Simulation summary

DFT-LDA gives a Sn_{Cu} center in chalcopyrite AlCuSe2 (1 in 10) (remark: doubtful: it includes the strain energy of another functional's geometry) a substitutional energy of 2.42 eV.
HSE06 hybrid DFT gives a Bi_{Sb} center in monoclinic MgP2Pt7Sb2 (C2/m) (1 in 8) a substitutional energy of 0.29 eV.
DFT (PBEsol) predicts that the trigonal ordered Rb0.5K0.5CdAs(11-20) surface (P-3m1) (11.3 Å film) has an ionization energy of 3.92 eV.
DFT (PBEsol) predicts that Al2CS (I-42d) has an electron effective mass of 0.32 mₑ.
r2SCAN meta-GGA predicts that cubic Ba2LuO6W (Fm-3m) has an a of 8.324 angstrom, a theoretical density of 8.401 g/cm^3, a mean distance to the closest neighbouring atom of 2.185 angstrom and a shortest interatomic distance d_min of 1.967 angstrom.
EV93 gives the monoclinic S2SnSr(010) surface (P21/m) (8.3 Å film) an ionization energy of 4.09 eV.
r2SCAN meta-GGA predicts that the hexagonal Ca2ClN(11-20) surface (P63/mmc) (3.6 Å film) has a calculated bandgap of 1.38 eV.
HSE06+D3(BJ) predicts that rhombohedral AtLaS (R-3m) has a calculated widest band gap in the vicinity of the Fermi level of 3.103 eV and a calculated energy gap between occupied and unoccupied states of 3.103 eV.
HSE06 hybrid DFT predicts that a Sn_{As} center in tetragonal As2CaK2Mg (P-4m2) (1 in 8) (remark: doubtful: it includes the strain energy of another functional's geometry) has a substitutional energy of 2.22 eV.
MACE-MPA-0 (machine-learned potential) predicts that the tetragonal As2HfMn4(100) surface (P42/mnm) (10.4 Å film) has a γ_surf of 1.28 J/m².
SOGGA gives monoclinic Co2YZn10 (C2/m) an average DOS within approximately ±0.4 eV of the Fermi level of 0.511 states/eV per atom, a spin polarization P close to the Fermi level of -20.96 % and a largest on-site spin moment of 1.174 μ_B.
PBEsol+SOC gives the tetragonal MnSiSm(100) surface (P4/nmm) (5.9 Å film) a net magnetic moment μ of 2.61 μB per atom.
r2SCAN meta-GGA predicts that a neutral V_{Cu} center in orthorhombic CuNi3 (Imm2) (36-atom cell) has an average DOS within approximately ±0.4 eV of the Fermi level of 1.073 states/eV per atom, a spin polarization P close to the Fermi level of -69.46 %, a total spin magnetic moment of the cell of 17.2 μ_B and a largest on-site spin moment of 0.745 μ_B.
DFT-LDA gives the cubic CoHfInIr(110) surface (F-43m) (4.5 Å film) a largest on-site spin moment of 0.000 μ_B.
r2SCAN+D3(BJ) gives a 2D slab of monoclinic IRhSe (P21/m) (1 layer) a formation energy per atom of -0.47 eV/atom.
rev-vdW-DF2 predicts that Rh2Pt (I4/mmm) (remark: doubtful: it includes the strain energy of another functional's geometry) has a formation energy per atom of -0.02 eV/atom.
PBEsol+DMFT predicts that a neutral S_{i} center in rhombohedral Cr3Cu2S8Sb (R-3m) (28-atom cell) has a largest lasting magnetic moment of any d shell in the paramagnetic regime of 3.029 μ_B and a max. instantaneous d moment of 3.271 μ_B.
r2SCAN meta-GGA predicts that the tetragonal Cu2NiZn3(110) surface (P4/mmm) (5.6 Å film) (remark: doubtful) has an average DOS within approximately ±0.2 eV of the Fermi level of 0.387 states/eV per atom.
HSE06 hybrid DFT gives a neutral V_{La} center (next to 4 S, 1 Se and 4 Te) in a sheet of ordered LaSe0.5S0.5Te2 (32-atom cell, from the pure elements) (remark: doubtful: it includes the strain energy of another functional's geometry) a ΔEf of 7.57 eV.
DFT (PBEsol) gives orthorhombic Co2GaSn3 (Fmm2) (remark: doubtful: the cell and its end members may not have kept one structure) an enthalpy of mixing ΔH_mix from the I4/mcm end members CoSn2 and CoGa2 of 31.61 meV per atom.
MEAM (force field) predicts that monoclinic Cu5Pt (P2/m) has a bulk modulus of 155 GPa.
HSE06 hybrid DFT predicts that the (0001) surface of RhCo3 (P63/mmc) (6.1 Å film) (remark: doubtful: the cells may be in different spin or electronic states, so their differences needn't come from the stated change) has a work function φ of 4.54 eV.
HSE06+D3(BJ) gives a 2D slab of orthorhombic ordered SnS1.5Te0.5 (Pmc21) (1 layer) (remark: doubtful) an ionization energy of 6.02 eV.
HSE06 hybrid DFT gives the hexagonal Hf6Sn2Zn(10-10) surface (P-62m) (13.2 Å film) a work function φ of 4.02 eV.
r2SCAN meta-GGA gives Co substituting for Ni in NiZnAs (F-43m) (1 in 8) an average DOS within approximately ±0.4 eV of the Fermi level of 0.471 states/eV per atom.
DFT (PBEsol) predicts that a neutral V_{Eu} center in tetragonal C2Eu (I4/mmm) (24-atom cell) has an average DOS within approximately ±0.4 eV of the Fermi level of 2.063 states/eV per atom, a spin polarization P close to the Fermi level of 96.46 %, a total spin magnetic moment of the cell of 46.56 μ_B and a largest on-site spin moment of 6.461 μ_B.
HSE06+D3(BJ) gives a 2D slab of rhombohedral BrClZr (R3m) (2 layers) an electron effective mass of 0.79 mₑ.
HSE06 hybrid DFT predicts that P substituting for Se (next to 6 Pb) in Pb3SnS2Se2 (Pmm2) (1 in 8) has a calculated widest band gap in the vicinity of the Fermi level of 0.243 eV and a calculated energy gap between occupied and unoccupied states of 0.000 eV.
PBEsol+SOC predicts that the cubic Co(111) surface (Fm-3m) (6.0 Å film) has a γ_surf of 2.50 J/m². Measurements on Co (Fm-3m) find a mean surface energy of 1.95 J/m² (solid-vapour, near melting point).
HSE06 hybrid DFT gives the hexagonal IrMn2N(11-20) surface (P-6m2) (9.2 Å film) an average DOS within approximately ±0.2 eV of the Fermi level of 0.432 states/eV per atom, a spin polarization P close to the Fermi level of -13.48 % and a largest on-site spin moment of 3.762 μ_B.
DFT (PBEsol) predicts that a neutral V_{Sb} center in a sheet of AsO3Sb (30-atom cell) (remark: doubtful) has an electron affinity of 5.95 eV.
r2SCAN meta-GGA gives the (001) surface of FePt2Ni6 (C2/m) (7.2 Å film) a net magnetic moment μ of 0.96 μB per atom.